hexagonal lanthana, interstitial Si diffusion, net charge 0 by HSE06 (remark: r2SCAN's value in the smaller cell, where this and the later corrections are taken, differs from the larger cell's by 0.21 eV; this method missed its lab check) → migration barrier (within the (0 0 1) plane) 1.09 eV
Al2O3, Na migration by the interstitial mechanism, θ-phase, charge +1 by CCSD(T) embedded in RPA+ (remark: this method missed its lab check) → migration barrier (along [0 1 0]) 0.40 eV
ZnO (P63mc), Ga migration by the interstitial mechanism, wurtzite, charge +3 by HSE06 (remark: In r2SCAN a form with the displaced host atom further from the guest, or the host further rearranged, lies up to 0.3 eV below the lowest compact form) → migration barrier (within the (0 0 1) plane) 1.40 eV
AlN, Mg migration by the interstitial mechanism, wurtzite, charge +2 by RPA+ on r2SCAN's orbitals (remark: this method missed its lab check) → migration barrier (within the (0 0 1) plane) 1.97 eV
tetragonal STO, interstitial F diffusion, singly negative by HSE06 → migration barrier (within the (1 1 0) plane) 0.88 eV
TiO2 (I41/amd), Cl migration by the interstitial mechanism, anatase, charge -1 by HSE06 → migration barrier (within the (0 0 1) plane) 0.57 eV
diamond-cubic carbon, interstitial O diffusion, net charge 0 by r2SCAN → migration barrier (in all three dimensions) 3.07 eV
tetragonal zirconium dioxide, migration of the F_O–V_O pair, singly positive by RPA+ on HSE06's orbitals (remark: At the highest saddle the closed shell isn't the lowest electronic state; The program warned of excitonic_instability and gap_may_close; this method missed its lab check) → migration barrier (within the (0 0 1) plane) 1.81 eV